formula	case	theory	remark	result
gaseous SFBr⁻	doublet, anion of: bromofluorosulfur	ωB97X-D3(BJ)	-	S-F distance 1.731 Å; S-Br distance 2.569 Å; Br-S-F angle 154 degrees
Al(C2H5)2(acac)* on Al–Rh-terminated RhAl(110)	acac: acetylacetonate	RPBE//rev-vdW-DF2	the same calculation in rev-vdW-DF2 missed its lab check	adsorption energy (negative if bound) 0.82 eV; formation energy (against Al(s), CH4(g), H2O(g) and H2(g)) 8.54 eV